Calculated properties

Task: estimate the r2SCAN meta-GGA result for the (221) surface of LaCo4Ru in Cmmm.
Answer: work function φ 3.53 eV

Q: What does r2SCAN meta-GGA give for Co$_{2}$TaGe (cobalt tantalum germanide) in I4/mmm, No. 139?
A: The volume is 12.9 Å3/atom.

Task: estimate the r2SCAN meta-GGA result for Fe2Zn2C in P-3m1.
Answer: maximum local magnetic moment 1.62 μ_B, μ_0M_s 0.66 T, absolute spin polarisation at the Fermi level 14 % and ferromagnetic stabilization energy relative to the lowest competing magnetic order 21 meV per magnetic atom

Task: estimate the r2SCAN+rVV10 result for ordered As$_{2}$TeS$_{2}$ in I4$_{1}$/amd, No. 141.
Answer: volume 37.0 Å3/atom

Q: What does r2SCAN meta-GGA give for Cd$_{3}$CoCr$_{8}$S$_{16}$ (cadmium cobalt chromium sulfide) in P6$_{3}$mc, No. 186?
A: The total magnetic moment per atom is 0.75 μB/atom.

Q: What does r2SCAN meta-GGA give for VCrMn$_{4}$Co$_{6}$B$_{6}$(111) surface in Amm2, No. 38?
A: The surface formation energy is 2.89 J m⁻².

Q: What does r2SCAN+rVV10 give for ZrSn$_{2}$O$_{4}$ (zirconium tin oxide) in C2/m, No. 12?
A: The formation energy is -2.35 eV atom⁻¹.

Task: estimate the r2SCAN meta-GGA result for ScCr$_{2}$Zn intermetallic in Pmma, No. 51.
Answer: maximum local magnetic moment 2.96 μ_B, μ_0M_s 0.00 T and absolute spin polarisation at the Fermi level 0.00 %

Task: estimate the r2SCAN meta-GGA result for BaMo$_{2}$O$_{6}$ (barium molybdenum oxide) in Cmce, No. 64.
Answer: volume 13.9 Å3/atom

Task: estimate the r2SCAN+rVV10 result for Bi$_{2}$ZrSnS$_{6}$ (bismuth zirconium tin sulfide) in P2$_{1}$/m, No. 11.
Answer: formation energy -0.85 eV atom⁻¹

Q: What does r2SCAN+rVV10 give for ScSbF$_{6}$ in P2$_{1}$, No. 4?
A: The formation energy is -3.36 eV atom⁻¹.

Task: estimate the a learned potential, on a structure that the potential relaxed and DFT didn't result for Pt2ZrSe4 in P-3m1.
Answer: volume after relaxation with a machine-learning interatomic potential instead of DFT 21.68 Å3/atom, MLFF formation energy E$_{form}$ of the MLFF-optimised structure without DFT re-optimisation -0.612 eV atom⁻¹ and energy relative to competing phases from a machine-learning potential, on a geometry optimized with the potential but not with DFT 253 meV atom⁻¹

Q: What does diffusion Monte Carlo on cohesion (with LDA's fixed nodes) give for NiAs-type BaO in P63/mmc?
A: The E$_{coh}$ (DMC) is 5.10 eV atom⁻¹.
Experimentally, BaO (Fm-3m) has a cohesive energy of 235 kcal/mol, or 5.1 eV per atom (six-coordinate structure).

Q: What does r2SCAN meta-GGA give for Al$_{2}$NbO$_{5}$ (aluminum niobium oxide) in P6$_{3}$/mmc, No. 194?
A: The volume is 11.6 Å3/atom.

Q: What does r2SCAN meta-GGA give for InGe$_{3}$N$_{3}$ in C2/c, No. 15?
A: The mass per unit volume is 4.99 g/cm^3 and the cohesive energy per atom is 4.01 eV atom⁻¹.

Q: What does r2SCAN meta-GGA give for La3MoAs5 in P63/m?
A: The mass per unit volume is 6.96 g/cm^3, the E$_{hull}$ (compound itself excluded from the hull) is 97 meV atom⁻¹, the cohesive energy per atom is 4.75 eV atom⁻¹ and the electronic DOS g(E$_{F}$) is 0.57 per eV per atom.